r2SCAN+rVV10 run on CaTiSiO5(100) on hexagonal CdSe(10-10) finished: work of separation per unit area = 0.524 J/m^2, shortest nearest-neighbor distance across the interface = 2.24 Å, interface dipole potential = -0.552 eV
r2SCAN+rVV10 run on TiC(100) on GaP(110) finished: shortest nearest-neighbor distance across the interface = 1.83 Å, interface dipole potential = 0.482 eV
r2SCAN+rVV10 run on Pd2B(010) on Ba5Sb4(201), lattice match 3 finished: shortest nearest-neighbor distance across the interface = 2.42 Å, interface dipole potential = 1.70 eV
r2SCAN+rVV10 with HSE06 band edges run on I41/amd TaBO4(110) on Fd-3m Si(100) finished: VBO (TaBO4 relative to Si) = -3.91 eV, CBO (TaBO4 relative to Si) = 0.265 eV
r2SCAN+rVV10 run on La2SiO5(100) on SnO2(110), lattice match 2 finished: work of separation per unit area = 1.31 J/m^2, shortest nearest-neighbor distance across the interface = 2.00 Å, interface dipole potential = -2.38 eV
r2SCAN+rVV10 run on Fm-3m Co2MnSi(111) on P-3m1 La2O2S(0001) finished: shortest nearest-neighbor distance across the interface = 1.83 Å, interface dipole potential = 1.40 eV
r2SCAN run on Ga3Y [Pm-3m] finished: magnetization M = 0.00 Bohr magnetons per atom
r2SCAN+rVV10 run on Os(0001) on TiO2-ended SrTiO3(001) (cubic perovskite structure) finished: interfacial distance = 2.12 Å
a dielectric-dependent hybrid+SOC run on junction between β-AlGaO3 and β-Ga1.5Al0.5O3 on a (001) β-AlGaO3 substrate finished: CBO (β-Ga1.5Al0.5O3 relative to β-AlGaO3) = -0.532 eV, calculated E_g(β-AlGaO3) = 6.35 eV, calculated E_g(β-Ga1.5Al0.5O3) = 5.66 eV
r2SCAN+rVV10 with HSE06 band edges run on BaSnO3(100) covered by NaYS2(0001), lattice match 3 finished: VBO (NaYS2 relative to BaSnO3) = 1.05 eV, CBO (NaYS2 relative to BaSnO3) = 1.65 eV
r2SCAN+rVV10 with HSE06 band edges run on BeTe(110) covered by monoclinic Ga2O3(100) finished: VBO (Ga2O3 relative to BeTe) = -3.36 eV, CBO (Ga2O3 relative to BeTe) = -1.58 eV
r2SCAN run on interface between Nb3Pb and a-HfSiO4 (remark: a learned potential made the glass) finished: separated-electrode WF = 4.25 eV, unrelaxed work of separation = 0.702 J/m^2
r2SCAN+rVV10 with HSE06 band edges run on Sr3As4(010) covered by PbZrO3(011), lattice match 2 finished: VBO (PbZrO3 relative to Sr3As4) = -2.47 eV, CBO (PbZrO3 relative to Sr3As4) = -0.0705 eV
r2SCAN+rVV10 with HSE06 band edges run on TaRu(110)/Si2N2O(010) interface (remark: this method failed a lab check: a barrier's change between two metals on one substrate) finished: E_c − E_F at the interface = 4.17 eV, E_F − E_v at the interface = 2.49 eV
r2SCAN+rVV10 run on LaMg(100) on ZnIn2Te4(100) finished: shortest nearest-neighbor distance across the interface = 2.88 Å, interface dipole potential = -2.55 eV
r2SCAN+rVV10 with HSE06 band edges run on FeSi(100) covered by ε-GaSe(0001) finished: VBO (GaSe relative to FeSi) = -0.363 eV, CBO (GaSe relative to FeSi) = -0.0382 eV